{"formula": "CdLiI3", "sg": "P3m1", "xc": "r2SCAN+rVV10", "mass density [g cm⁻³]": 4.84, "decomposition energy ΔE_d (compound minus competing phases) [meV atom⁻¹]": 46, "cohesive energy E_c [eV/atom]": 2.39}
{"formula": "OsGd2O7", "sg": "Cc", "xc": "DFT-r2SCAN", "mean atomic volume [Å³/atom]": 16.5}
{"formula": "ZnLi2B2", "sg": "P-6m2", "xc": "DFT-PBE", "computed band-gap energy [eV]": 0.00}
{"formula": "cotunnite-type MnF2", "sg": "Pnma", "xc": "r2SCAN+U", "total magnetic moment per atom [μB per atom]": 0.00}
{"formula": "Fe2BeO4", "sg": "Pnma", "xc": "r2SCAN+U", "mean atomic volume [Å³/atom]": 9.4}
{"formula": "K2P4O11", "sg": "C2", "case": "wavelength: 1064", "xc": "crystal optics for second-harmonic generation (r2SCAN's bands, shifted to HSE06's gap)", "Δn(1064 nm)": 0.037, "shortest phase-matched second-harmonic wavelength [nm]": 258}
{"formula": "ThMnCN", "sg": "Pnma", "xc": "DFT-HSE06", "computed E_g^dir [eV]": 0.40}
{"formula": "VLi4F7", "sg": "F-43m", "xc": "r2SCAN+U", "mean atomic volume [Å³/atom]": 11.8}
{"formula": "ScZn2Li3S5", "sg": "P3m1", "xc": "DFT-r2SCAN", "mean atomic volume [Å³/atom]": 17.7}
{"formula": "RhMnSb", "sg": "F-43m", "xc": "DFT-r2SCAN", "E_form [eV/atom]": -0.46}
{"formula": "Tl2GeTe3", "sg": "P21/c", "xc": "r2SCAN+rVV10", "E_form [eV/atom]": -0.25}
{"formula": "MnK2Br6", "sg": "P4/mnc", "xc": "r2SCAN+rVV10", "mean atomic volume [Å³/atom]": 29.0}
{"formula": "K2MnH6", "sg": "Fm-3m", "xc": "DFT-PBE", "mass density [g cm⁻³]": 1.65, "decomposition energy ΔE_d (compound minus competing phases) [meV atom⁻¹]": -7, "cohesive energy E_c [eV/atom]": 2.24}
{"formula": "GeTeSe", "sg": "I2_12_12_1", "xc": "r2SCAN+rVV10", "mass density [g cm⁻³]": 5.03, "decomposition energy ΔE_d (compound minus competing phases) [meV atom⁻¹]": 21, "cohesive energy E_c [eV/atom]": 3.24, "expt.": "GeTeSe (β): density = 5.2 g/cm³ (after shock compression)"}
{"formula": "PbCa3Se4", "sg": "P4/mmm", "xc": "vdW-DF-cx", "E_form [eV/atom]": -1.70}
{"formula": "Ba2H5P3O10", "sg": "P1", "xc": "DFT-HSE06", "computed E_g^dir [eV]": 7.73}